DFT results

1. BiGaO3 [P21/c], (001) surface, 7.5 Å film: HISS+SOC theoretical band gap 4.5 eV